First-principles data

Mg substituting for Al in B3 AlP was studied in HSE06 hybrid DFT (remark: may be too deep; not checked against measurements), where its transition level above valence band (0/-1) equals 0.40 eV and its transition level below conduction band (0/-1) equals 1.88 eV.
intralayer interstitial Te in free-standing monolayer MoTe2 (2H phase) was studied in r2SCAN+rVV10 (remark: the same atoms are lower as another defect; such values missed their lab check), where its transition level above valence band (+1/0) equals 0.31 eV, its transition level below conduction band (+1/0) equals 0.86 eV, its transition level relative to the vacuum level (+1/0) equals -4.76 eV, its transition level above valence band (0/-1) equals 1.12 eV, its transition level below conduction band (0/-1) equals 0.05 eV and its transition level relative to the vacuum level (0/-1) equals -3.95 eV.
Interstitial P in tetragonal PbTiO3 (P4mm) was studied in G₀W₀@r2SCAN + r2SCAN relaxation energies (remark: a lower state may be missing; an unsure finite-size correction; a charge may not be stable; the host's gap is unsure; not converged with the cell's size; not checked against measurements), where its transition level above valence band (+5/+4) equals 1.61 eV and its transition level above valence band (+4/+3) equals 1.38 eV.
Hf on Al's site in InAl7N8 (Cm) (an ordered alloy, on the 4b site with 4 N neighbours at a mean 1.89 Å) was studied in DD-RSH-CAM (remark: a lower state may be missing; spin-orbit coupling matters here, and is left out; less sure for a partly filled d or f shell; this method missed its lab check), where its transition level above valence band (+1/0) equals 4.91 eV and its transition level below conduction band (+1/0) equals 0.32 eV.